compound, space group, system, method, result
CaNi2As2, I4/mmm, "(101) surface, ending in As over Ni", DFT (r2SCAN), perpendicular relaxation of the outermost arsenic atoms away from the slab's central plane 0.10 Å
beta-molybdenum diboride, -, "neutral point defect Va_B, 6c site (0, 0, 0.33), under B-rich conditions", DFT (r2SCAN), ΔE_f 0.65 eV